{"compound": "interstitial fluorine at the Σ3 (112)[1-10] symmetric tilt grain boundary in NiAl with the CsCl structure", "system": "2.49 at/nm² of solute", "method": "PBEsol + Landauer transport", "remark": "the same calculation in r2SCAN missed its lab check on pure metals' clean boundaries; the solute changed the boundary's structure; may not be converged", "specific resistance added to the clean boundary's [fΩ m²]": 0.138, "specific resistance [fΩ m²]": 0.419, "mean electron reflection probability [%]": 30.5, "Landauer conductance per area [×10¹⁵ S/m²]": 0.7292}
{"compound": "Nb in place of one Si atom 0.6 Å below the Co/Si-terminated CoSi(100) surface", "method": "BEEF-vdW on rescaled rev-vdW-DF2 geometries", "remark": "the same calculation in rev-vdW-DF2 missed its lab check on pure metals", "segregation energy (from the like site 4.4 Å deep, negative if this site is favored) [eV]": -0.54}
{"compound": "bare tungsten(110)", "system": "reaction Hf(NMe2)4 → Hf(NMe2)3* + NMe2* (Hf(NMe2)4 = tetrakis(dimethylamido)hafnium) at a full inhibitor layer of methanethiol (bound by MeSH → CH3S* + ½ H2; 8.1 per nm²), less one molecule per cell,, surface cell area 1.48 nm², p = 10 Pa", "method": "transition-state theory on rev-vdW-DF2//r2SCAN+rVV10", "remark": "not checked against measurements; a higher saddle may lie on the way; an unconfirmed saddle; the inhibitors move aside, over an unknown barrier; the product can fall back, so it assumes a further step that takes 1 s; the reference layer relaxed to a lower form; with estimated vibrations", "log10 of the net rate per site in s⁻¹, ignoring competing reactions (150 °C)": -46.6, "log10 of the net rate per site in s⁻¹, ignoring competing reactions (250 °C)": -41.5, "log10 of the net rate per site in s⁻¹, ignoring competing reactions (350 °C)": -38.0}
{"compound": "the reactant complex of the gas-phase reaction Si(CH3)3(NHSi(CH3)3) + cyclo[OSiH2OSiH2] → Si(CH3)3(NHSiH2OSiH2OSi(CH3)3)", "system": "singlet; second reactant: a molecular model of a siloxane ring of two Si; surface modeled: silica", "method": "PBE0-D3(BJ)//ωB97X-D3(BJ)", "remark": "not checked against measurements", "enthalpy at 298 K relative to the separated reactants [kJ/mol]": -27.7}